Computed values

Q: What does HSE06 (relaxed in HSE06) give for an O vacancy in amorphous In2O3 (in cells of 150 atoms) (mean over sites) (remark: a learned potential made the glass; not checked against measurements)?
A: The lowest single-hop barrier (charge +2, the vacancy moves) is 0.58 eV.

Task: estimate the HISS result for the F_O defect in a-Ga-Zn-O (Ga/Zn = 1/5) (mean over sites) (remark: a learned potential made the glass; not checked against measurements; a lower hop is often missed; one hop doesn't show how mobile it is).
Answer: lowest single-hop barrier (charge +1, F moves to another place) 1.49 eV

Task: estimate the hybrid DFT (HSE06) result for an O vacancy holding one H in amorphous In-W-Zn oxide (In:W:Zn = 3:1:2) (mean over sites) (remark: a learned potential made the glass; not checked against measurements).
Answer: lowest single-hop barrier (charge +1, from H on metal to a hydroxyl) 1.08 eV and lowest single-hop barrier (charge +1, H moves among the metals) 1.28 eV

Task: estimate the HISS result for oxygen interstitial (O_i) in a-In-Ga-Zn-O with In:Ga:Zn = 2:1:3 (mean over sites) (remark: a learned potential made the glass; not checked against measurements; it may sooner change its charge at most sites; a lower hop is often missed).
Answer: lowest single-hop barrier (charge 0, the O-O bond passes to another pair of O) 1.88 eV

Q: What does DFT (r2SCAN) give for a single F-for-O substitution in an amorphous oxide with cation composition In:Ga:Zn = 3:2:1 (mean over sites) (remark: a learned potential made the glass; not checked against measurements; a lower hop is often missed; one hop doesn't show how mobile it is)?
A: The lowest single-hop barrier (charge +1, F moves to another place) is 1.47 eV.

Q: What does DD-PBE0 give for H interstitial in an amorphous In-Al mixed oxide (In:Al = 2:1 by moles of metal) (mean over sites) (remark: a learned potential made the glass; not checked against measurements; only 6 of 12 sites gave a value; in r2SCAN it would probably ionise first at most sites; a larger cell would probably lower r2SCAN's barrier at some sites)?
A: The lowest single-hop barrier (charge -1, from H on metal to a hydroxyl) is 1.11 eV.

Task: estimate the hybrid DFT (HSE06) result for oxygen vacancy in amorphous indium–scandium oxide (In:Sc atomic ratio 5:1) (mean over sites) (remark: a learned potential made the glass; not checked against measurements).
Answer: lowest single-hop barrier (charge +2, the vacancy moves) 0.62 eV

Task: estimate the hybrid DFT (HSE06) result for H interstitial in an amorphous Sn-Zn mixed oxide (Sn:Zn = 2:1 by moles of metal) (mean over sites) (remark: a learned potential made the glass; not checked against measurements).
Answer: lowest single-hop barrier (charge +1, the proton moves to another O) 0.62 eV

Q: What does hybrid DFT (HSE06) give for F on O's site in amorphous InGaZnO4 of low density (5.53 g/cm³) (mean over sites) (remark: a learned potential made the glass; not checked against measurements; a lower hop is often missed; one hop doesn't show how mobile it is; the sites that gave a value needn't be typical)?
A: The lowest single-hop barrier (charge +1, F moves to another place) is 1.44 eV.

Task: estimate the DD-PBE0 result for F interstitial in an amorphous In-Zn mixed oxide (In:Zn = 1:5 by moles of metal) (mean over sites) (remark: a learned potential made the glass; not checked against measurements; a lower hop is often missed; one hop doesn't show how mobile it is).
Answer: lowest single-hop barrier (charge -1, F moves to another place) 0.98 eV

Task: estimate the DFT (r2SCAN) result for the Cl_O defect in a-Ga-Zn-O (Ga/Zn = 2/1) (mean over sites) (remark: a learned potential made the glass; not checked against measurements; a lower hop is often missed; one hop doesn't show how mobile it is).
Answer: lowest single-hop barrier (charge +1, Cl moves to another place) 1.68 eV

Task: estimate the DFT (r2SCAN) result for hydrogen interstitial (H_i) in a-In-Mg-Zn-O with In:Mg:Zn = 3:1:2 (mean over sites) (remark: a learned potential made the glass; not checked against measurements).
Answer: lowest single-hop barrier (charge +1, the proton moves to another O) 0.53 eV

Task: estimate the DD-PBE0 result for interstitial O in amorphous Ga-Zn oxide (Ga:Zn = 1:2) (mean over sites) (remark: a learned potential made the glass; not checked against measurements; it may sooner change its charge at some sites; a lower hop is often missed).
Answer: lowest single-hop barrier (charge -2, the spare oxide ion moves on) 0.87 eV

Task: estimate the HSE06 (relaxed in HSE06) result for a substitutional H on an O site in amorphous indium niobium oxide (In/Nb = 5/1) (mean over sites) (remark: a learned potential made the glass; not checked against measurements).
Answer: lowest single-hop barrier (charge +1, from H on metal to a hydroxyl) 1.31 eV and lowest single-hop barrier (charge +1, H moves among the metals) 1.49 eV

Q: What does DFT (r2SCAN) give for interstitial F in amorphous In-Ga-Zn oxide (In:Ga:Zn = 5:1:6) (mean over sites) (remark: a learned potential made the glass; not checked against measurements; a lower hop is often missed; one hop doesn't show how mobile it is)?
A: The lowest single-hop barrier (charge -1, F moves to another place) is 0.90 eV.

Q: What does hybrid DFT (HSE06) give for hydrogen interstitial (H_i) in a-In-Hf-Zn-O with In:Hf:Zn = 3:1:2 (mean over sites) (remark: a learned potential made the glass; not checked against measurements; in r2SCAN it would probably ionise first at some sites)?
A: The lowest single-hop barrier (charge -1, H moves among the metals) is 0.96 eV and the lowest single-hop barrier (charge -1, from H on metal to a hydroxyl) is 1.07 eV.

Task: estimate the DD-PBE0 result for an O vacancy in amorphous In-Sn oxide (In:Sn = 1:1) (mean over sites) (remark: a learned potential made the glass; not checked against measurements).
Answer: lowest single-hop barrier (charge +2, the vacancy moves) 0.64 eV

Task: estimate the HSE06 (relaxed in HSE06) result for interstitial H in amorphous In-Hf oxide (In:Hf = 5:1) (mean over sites) (remark: a learned potential made the glass; not checked against measurements).
Answer: lowest single-hop barrier (charge +1, the proton moves to another O) 0.68 eV

Task: estimate the HSE06 (relaxed in HSE06) result for H interstitial in an amorphous In-Ge mixed oxide (In:Ge = 5:1 by moles of metal) (mean over sites) (remark: a learned potential made the glass; not checked against measurements).
Answer: lowest single-hop barrier (charge +1, the proton moves to another O) 0.68 eV